DFT results

## Ru2Ni7PtPd2 [I4mm]
DFT (PBEsol) results
density of states within about 0.4 eV of the Fermi energy: 1.587 states/eV per atom
spin polarization near the Fermi level: -23.05 %
polycrystalline shear modulus in the Voigt-Reuss-Hill approximation: 105.7 GPa
VRH Young's modulus: 276.9 GPa
highest zone-center phonon frequency of the computed cell: 274.1 1/cm
maximum local spin moment: 0.511 μ_B

## Sn2PtSe2S4 [Cm]
HSE06+D3 results
hole eff. mass (directional harmonic avg.): 0.653 m0
ΔE_mix vs. C2/m Sn2PtS6 and C2/m Sn2PtSe6: 15.24 meV atom⁻¹